crystal; case; method; remark; segregation energy from a substitutional site in bulk Al (negative if bound) [eV]
Pb impurity at the Σ9 (221)[1-10] symmetric tilt grain boundary in face-centered cubic Al; substituting for Al 3.9 Å from the boundary plane, one solute atom per 0.96 nm²; r²SCAN; this method missed its lab check; -0.22